Computed values

Q: What does r2SCAN give for the (10$\bar{1}$0) surface of Hf$_{4}$SiN$_{3}$ in P6$_{3}$/mmc (remark: on (10−10), next to Hf and Si)?
A: The r2SCAN activation energy for N$_{2}$ dissociation from the gas phase is 1.09 eV.

Task: estimate the r2SCAN result for the (110) surface of Nb3Tc in P4/mmm (remark: on (110), with the saddle 2.41 eV below the gas).
Answer: r2SCAN activation energy for N$_{2}$ dissociation from the gas phase 0.00 eV

Task: estimate the r2SCAN result for the (0001) surface of Co$_{5}$Al$_{6}$ in P$\bar{3}$m1 (remark: on (0001), next to Al and Co).
Answer: r2SCAN activation energy for N$_{2}$ dissociation from the gas phase 0.35 eV, energy barrier for N$_{2}$ dissociation from the molecularly adsorbed state (r²SCAN) 1.25 eV, N$_{2}$ dissociation TS energy (r2SCAN) 0.30 eV and N$_{2}$ dissociated-state energy with the fragments next to each other (r2SCAN meta-GGA) -0.95 eV

Q: What does r2SCAN give for the (211) surface of Ta$_{3}$Ga$_{2}$ in P4/mbm (remark: on (211), with the saddle 1.41 eV below the gas)?
A: The r2SCAN activation energy for N$_{2}$ dissociation from the gas phase is 0.00 eV.

Task: estimate the r2SCAN result for the (100) surface of Zr3InN in Pm-3m (remark: on the Zr2N side of (100), with the saddle 2.96 eV below the gas).
Answer: r2SCAN activation energy for N$_{2}$ dissociation from the gas phase 0.00 eV

Task: estimate the r2SCAN result for the (10$\bar{1}$1) surface of Ru$_{4}$AlGe$_{3}$ in R3 (remark: on the first side of (10−11), next to Al, Ge and Ru).
Answer: r2SCAN activation energy for N$_{2}$ dissociation from the gas phase 1.57 eV, energy barrier for N$_{2}$ dissociation from the molecularly adsorbed state (r²SCAN) 2.68 eV, N$_{2}$ dissociation TS energy (r2SCAN) 1.570 eV and N$_{2}$ dissociated-state energy with the fragments next to each other (r2SCAN meta-GGA) 0.68 eV

Task: estimate the r2SCAN result for the (001) surface of Fe$_{5}$GaAl$_{4}$ in P4/mmm (remark: on (001), next to Fe).
Answer: r2SCAN activation energy for N$_{2}$ dissociation from the gas phase 2.43 eV and N$_{2}$ dissociation TS energy (r2SCAN) 2.431 eV

Task: estimate the r2SCAN result for the (001) surface of Y4Fe3Al16 in P4/mmm (remark: on the YAl side of (001), next to Al and Y).
Answer: r2SCAN activation energy for N$_{2}$ dissociation from the gas phase 0.12 eV